Task: estimate the r²SCAN result for C₄Y₃ (P4/mnc, no. 128).
Answer: shear modulus μ 75.2 GPa, Young modulus 187 GPa, Poisson's ratio (μ) 0.24, ρ 4.96 g cm⁻³, B 120 GPa and universal anisotropy 0.23

Q: What does r²SCAN+rVV10 give for C₈H₂₀NiO₈ (P1̄, no. 2)?
A: The shear modulus μ is 15.1 GPa, the Young modulus is 38.0 GPa, the Poisson's ratio (μ) is 0.26, the ρ is 1.75 g cm⁻³, the B is 17.9 GPa and the universal anisotropy is 7.5.

Q: What does r²SCAN give for Cu₂In₃Ti₃ (P6̄2m, no. 189)?
A: The shear modulus μ is 64.9 GPa, the Young modulus is 163 GPa, the Poisson's ratio (μ) is 0.26, the ρ is 7.41 g cm⁻³, the B is 111 GPa and the universal anisotropy is 0.33.

Task: estimate the r²SCAN result for La5Zn2Te (I4/mcm).
Answer: shear modulus μ 18.5 GPa, Young modulus 48.1 GPa, Poisson's ratio (μ) 0.30, ρ 6.43 g cm⁻³, B 39.9 GPa and universal anisotropy 0.20

Task: estimate the r²SCAN+rVV10 result for Sb10S3 (R-3m).
Answer: shear modulus μ 24.3 GPa, Young modulus 60.4 GPa, Poisson's ratio (μ) 0.24, ρ 5.94 g cm⁻³, B 32.6 GPa and universal anisotropy 2.8

Q: What does r²SCAN+U give for Ba₃CrO₉Sb₂ (P3̄m1, no. 164)?
A: The shear modulus μ is 96.3 GPa, the Young modulus is 238 GPa, the Poisson's ratio (μ) is 0.24, the ρ is 6.83 g cm⁻³, the B is 151 GPa and the universal anisotropy is 0.01.

Task: estimate the r²SCAN result for Cu₈Mg₃Y (R3m, no. 160).
Answer: shear modulus μ 37.4 GPa, Young modulus 99.9 GPa, Poisson's ratio (μ) 0.34, ρ 6.30 g cm⁻³, B 102 GPa and universal anisotropy 0.46

Task: estimate the r²SCAN+rVV10 result for NH₄C₂HO₄ (P2₁/c, no. 14).
Answer: shear modulus μ 8.7 GPa, Young modulus 23.5 GPa, Poisson's ratio (μ) 0.34, ρ 1.71 g cm⁻³, B 19.0 GPa and universal anisotropy 6.0

Task: estimate the r²SCAN result for H₉Li₅Pt₂ (I4/mcm, no. 140).
Answer: shear modulus μ 18.0 GPa, Young modulus 47.0 GPa, Poisson's ratio (μ) 0.30, ρ 4.93 g cm⁻³, B 39.9 GPa and universal anisotropy 9.2

Q: What does r²SCAN+rVV10 give for C5H5ON3 (P-1)?
A: The shear modulus μ is 8.5 GPa, the Young modulus is 21.7 GPa, the Poisson's ratio (μ) is 0.29, the ρ is 1.59 g cm⁻³, the B is 14.7 GPa and the universal anisotropy is 8.4.

Q: What does r²SCAN give for GaZr (I4₁/amd, no. 141)?
A: The shear modulus μ is 82.6 GPa, the Young modulus is 202 GPa, the Poisson's ratio (μ) is 0.23, the ρ is 6.96 g cm⁻³, the B is 123 GPa and the universal anisotropy is 0.52.

Task: estimate the r²SCAN+U result for AgF₆NiZn (C2/c, no. 15).
Answer: shear modulus μ 25.7 GPa, Young modulus 69.5 GPa, Poisson's ratio (μ) 0.35, ρ 5.08 g cm⁻³, B 73.5 GPa and universal anisotropy 0.72

Task: estimate the r²SCAN result for MnP-type PdSi (Pnma).
Answer: shear modulus μ 66.7 GPa, Young modulus 176 GPa, Poisson's ratio (μ) 0.32, ρ 7.56 g cm⁻³, B 162 GPa and universal anisotropy 1.2
Experimentally, it has a density of 7.69 g/cm³.

Q: What does r²SCAN+rVV10 give for C₈H₃₄Al₂N₆O₁₆P₄ (P1̄, no. 2)?
A: The shear modulus μ is 11.9 GPa, the Young modulus is 32.2 GPa, the Poisson's ratio (μ) is 0.35, the ρ is 1.80 g cm⁻³, the B is 33.0 GPa and the universal anisotropy is 2.4.

Task: estimate the r²SCAN result for Ir₆MoTi₅ (Immm, no. 71).
Answer: shear modulus μ 117 GPa, Young modulus 304 GPa, Poisson's ratio (μ) 0.30, ρ 13.9 g cm⁻³, B 257 GPa and universal anisotropy 0.20

Task: estimate the r²SCAN+rVV10 result for CdSbP (C2).
Answer: shear modulus μ 21.5 GPa, Young modulus 55.1 GPa, Poisson's ratio (μ) 0.28, ρ 5.59 g cm⁻³, B 40.6 GPa and universal anisotropy 3.0